InAl$_{4}$As$_{5}$ (space group C2, No. 5) by r2SCAN+rVV10 → heat of formation -0.55 eV atom⁻¹
Mn$_{2}$SeS (space group I$\bar{4}$2d, No. 122) by r2SCAN+rVV10 → heat of formation -1.00 eV atom⁻¹
SrFe2O4 (space group Cc) by DFT (r2SCAN) → heat of formation -2.15 eV atom⁻¹
Fe2O3 (space group P-3m1) by r2SCAN+U → heat of formation -1.62 eV atom⁻¹ [measured: Fe2O3 (α, R-3c): formation enthalpy = -824.2 kJ/mol (298 K)]
KSCN (space group Cm) by DFT (r2SCAN) → heat of formation -0.49 eV atom⁻¹ [measured: KSCN (thiocyanate, Pbcm): formation enthalpy = -48.02 kcal/mol (single crystal)]
NaIrPtP$_{2}$ (space group P3$_{1}$21, No. 152) by DFT-PBE → heat of formation -0.55 eV atom⁻¹
SrCaLa (space group P-3m1) by DFT (r2SCAN) → heat of formation 0.02 eV atom⁻¹
PaCuSi (space group P6$_{3}$/mmc, No. 194) by DFT (r2SCAN) → heat of formation -0.47 eV atom⁻¹